First-principles data

When an O atom (bonded to 3 In; 3.28 Å from the defect) at an O vacancy holding one H (charge -1; as H on metal; the missing O was bonded to 1 In, 1 Ga and 1 Zn; nearest metals In at 1.6 Å, Ga at 1.7 Å, Zn at 2.5 Å, Zn at 2.7 Å and Ga at 3.7 Å) in a-InGaZnO4 is calculated with HSE06 on r2SCAN geometries (remark: such values missed their lab check; a learned potential made the glass; metals trap two of the electrons, and in HSE06 such forms are almost never as stable as charge +1), the quadrupole coupling C_Q of ¹⁷O is 5.85 MHz.
We ran B3LYP-D4/C-PCM with 12 explicit outer waters on the [Ce(SO4)2(H2O)5] species in an aqueous medium (capped square antiprismatic, singlet, ligand bound by 4 sulfuryl O; ligand, in any protonation state: sulfate) and found that its mean bond length from Ce to the ligand's sulfuryl O is 2.414 Å, its mean bond length from Ce to water is 2.484 Å, its number of hydrogen bonds donated to the outer waters is 8 and its number of hydrogen bonds accepted from the outer waters is 6.